DFT results

Q: What does PBEsol on r2SCAN geometries give for indium diffusion via vacancies in RuTi [Pm-3m] (substituting for Ru, as a complex with a vacant Ru site) (remark: not checked against measurements; a structure wasn't relaxed in its final electronic state)?
A: The solute-vacancy binding energy (positive if they attract) is 0.08 eV.

Task: estimate the RPBE on r2SCAN geometries result for tantalum diffusion via vacancies in Al3Ni2 [P-3m1] (substituting for Al, as a complex with a vacant Al site) (remark: not checked against measurements).
Answer: solute-vacancy binding energy (positive if they attract) 0.18 eV